* InGaZnO₄ with an amorphous structure, one H2O molecule, deepest energy well in a single cell, centered 2.09 Å from the closest atom of the undisturbed matrix, with a closest contact of 1.45 Å between H and O: rev-vdW-DF2 on r²SCAN+rVV10 geometries (remark: not checked against measurements; a learned potential made the glass; for the intact gas, which may also react with the glass) incorporation energy relative to the isolated gas species (negative if bound) -0.50 eV
* Ti₅Si₃ (P6₃/mcm), Ta_Si defect: optB86b-vdW on r²SCAN geometries (remark: not checked against measurements) dissolution energy of Ta with elemental bulk Ta and Si as reference states 3.47 eV
* V (Im-3m), Cᵢ defect, most favorable C site, 6-fold coordinated by V, μ_C = μ(diamond): r²SCAN (remark: this method missed its lab check on heats of solution; run without spin, though r2SCAN would give the crystal moments) dissolution energy neglecting zero-point vibrations -1.25 eV
* an extra Sn atom in amorphous SiO2, charge 0, mean over cells' lowest sites: r²SCAN+rVV10 on r²SCAN geometries (remark: not checked against measurements; a learned potential made the glass) solution energy relative to bulk Sn 2.38 eV, solution energy relative to an isolated Sn atom -1.01 eV
* aluminum interstitial in amorphous SiO₂, defect charge +2, E_F at mid-gap, mean over cells (lowest-energy site in each): PBEsol on r²SCAN geometries (remark: not checked against measurements; a learned potential made the glass; charge or spin leaves the guest in some cells) solution energy relative to bulk Al 2.67 eV, solution energy relative to an isolated Al atom -1.14 eV
* Al₃Sc (Pm-3m), Mg_Sc defect, element-rich limits at μ_i = μ_i(pure element) or where a vacancy formation energy reaches zero, other compounds neglected: RPBE on r²SCAN geometries (remark: not checked against measurements) Mg impurity formation energy in the Al-rich limit, referenced to bulk Mg 0.33 eV, Mg impurity formation energy in the Sc-rich limit, referenced to bulk Mg 2.08 eV
* organosilicate glass (SiCOH) with CH2 as a quarter of its bridges (modelled as Si32C16O48H32), one HCl molecule, at one cell's lowest site, centred 2.99 Å from the nearest atom of the undisturbed glass, closest contact H to O 1.77 Å: r²SCAN on r²SCAN+rVV10 geometries (remark: not checked against measurements; the glass is a bond-switching model) incorporation energy relative to the isolated gas species (negative if bound) -0.32 eV
* an extra Rh atom in amorphous HfSiO4, charge +3, Fermi level at mid-gap, mean over cells' lowest sites: HSE06 on r²SCAN geometries (remark: not checked against measurements; a learned potential made the glass) solution energy relative to an isolated Rh atom -0.82 eV
* CoSi₂ (Fm-3m), Ti_Co defect: PBEsol on r²SCAN geometries (remark: not checked against measurements) dissolution energy of Ti with elemental bulk Ti and Co as reference states 2.38 eV
* Ni₃Al (Pm-3m), one B atom captured by the Al monovacancy, B coordination: 8 Ni, incl. E_f(V_Al) vs. elemental Al, B source: B₂H₆, H₂ released: r²SCAN (remark: not checked against measurements; run without spin, though r2SCAN would give the crystal moments) dissolution energy neglecting zero-point vibrations 2.62 eV, solution energy E_sol including zero-point energy 2.24 eV
* copper interstitial in amorphous Zn₂SiO₄, defect charge -1, E_F at mid-gap, mean over cells (lowest-energy site in each): HSE06 on r²SCAN geometries (remark: not checked against measurements; a learned potential made the glass) solution energy relative to an isolated Cu atom 0.04 eV
* TaC (Fm-3m), one H atom captured by the C monovacancy, C vacancy creation plus H insertion beside 6 Ta, chemical potentials set by H₂ gas and pure carbon: r²SCAN+rVV10 on rescaled r²SCAN geometries (remark: not checked against measurements) dissolution energy neglecting zero-point vibrations 0.72 eV, solution energy including r2SCAN zero-point energy 0.69 eV
* ZrB₂ (P6/mmm), Niᵢ defect: optB86b-vdW on r²SCAN geometries (remark: not checked against measurements; may not be converged with the cell's size; it pushes an atom of B off its site) solution energy of Ni relative to bulk Ni 5.63 eV
* MoSi₂ (I4/mmm), Taᵢ defect: r²SCAN (remark: not checked against measurements; may not be converged with the cell's size; it pushes an atom of Mo off its site) solution energy of Ta relative to bulk Ta 7.45 eV
* TaSi₂ (P6₂22), Mg_Si defect, element-rich limits at μ_i = μ_i(pure element) or where a vacancy formation energy reaches zero, other compounds neglected: RPBE on r²SCAN geometries (remark: not checked against measurements) Mg impurity formation energy in the Ta-rich limit, referenced to bulk Mg 0.56 eV, Mg impurity formation energy in the Si-rich limit, referenced to bulk Mg 1.22 eV
* RuTi (Pm-3m), one H atom captured by the Ti monovacancy, H neighboring 2 Ru and 2 Ti, vacancy creation included, reference states: H₂(g) for added H, elemental titanium for removed Ti: PBEsol on rescaled r²SCAN geometries (remark: not checked against measurements) dissolution energy neglecting zero-point vibrations 3.08 eV